1. elementary step cyclo[CCHCHCHCH]* + O* -> cyclo[CCCHCHCH]* + OH* on the Ru(10-11) surface: rev-vdW-DF2 breaking C-H bond distance at the TS 1.38 Å, H-O separation at the saddle point for the nascent bond 1.35 Å, magnitude of the TS imaginary frequency with the slab atoms held fixed 1571 cm^-1, net atomic Bader charges summed over the adsorbate in the transition state -1.41 e, zero-point vibrational energy correction to the forward reaction barrier -0.13 eV